DFT-r2SCAN predicts that the (0001) surface plane of 1T-Li2NiO2 (4.9 Å thick) has an ionisation energy of 2.89 eV.
r²SCAN+D3(BJ) gives Re(Ge) in thortveitite-type scandium pyrogermanate (substituted fraction x = 1/6) (remark: doubtful: it includes the strain energy of another functional's geometry) a substitution energy E_sub of 3.31 eV.
DFT-r2SCAN gives Au substituting for Pt in Pt2Cu3 (space group P42/m) (1 in 12) a lattice parameter a of 5.841 Å, a unit-cell edge length c of 3.858 Å, a mean dopant–neighbour distance over the 12 closest atoms of 2.714 Å and an atomic volume change ΔΩ/Ω0 of 0.493 %.
HSE12s gives Ir(Ta) (13-fold site) in tetragonal Se1 Ta2 (space group P4/nmm) (substituted fraction x = 1/16) a mean density of states in a window of roughly ±0.4 eV centred on EF of 0.440 states/eV per atom.
PET-OMat-S (machine-learned potential) gives Ni substituting for Pd in Cr3PdN (space group R-3m) (1 in 7) a substitution energy E_sub of 0.35 eV.
DFT-r2SCAN gives monoclinic Ba2 Hf2 O8 Zr1 (space group C2/m) an average distance d_avg from Hf to the 6 nearest atoms of 2.106 Å and an average distance d_avg from Zr to the 6 nearest atoms of 2.109 Å.
r²SCAN+rVV10 predicts that Pb6SeS2Br6 (space group C2/m) has a directional harmonic mean hole mass ⟨1/mh*⟩⁻¹ of 0.506 mₑ and an alloy formation enthalpy from the R-3m parent compounds Pb2SeBr2 and Pb2SBr2 of 1.535 meV per atom.
DFT-HSE06 gives tetragonal Ba2 Bi1 Cu3 O6 (space group P4/mmm) (remark: doubtful: it includes the strain energy of another functional's geometry) a formation enthalpy of -1.34 eV per atom.
N12 gives a neutral Sn-on-Ga antisite (site 1 of 2) in ZnGa2SnN4 (space group I-4) (40-atom cell) a calculated largest eigenvalue gap in the neighborhood of the Fermi level of 0.837 eV and a calculated gap between the highest occupied and lowest unoccupied levels of 0.000 eV.
DFT (LDA) predicts that P(Si) (site 10 of 11) in trigonal ordered Sn1.5Si5.5C (space group P3m1) (dopant: P, 2.27%) (remark: doubtful: the cells may differ in a second way, such as a distortion that only some of them made, so their differences needn't come from the stated change) has a mean density of states in a window of roughly ±0.4 eV centred on EF of 0.162 states/eV per atom.
DFT-r2SCAN gives monoclinic Ag2 Au1 Ba4 (space group C2/m) a mean density of states in a window of roughly ±0.2 eV centred on EF of 0.711 states/eV per atom.
DFT-PBEsol predicts that Ti3PdAl2 (space group Cmmm) has a formation enthalpy of -0.49 eV per atom.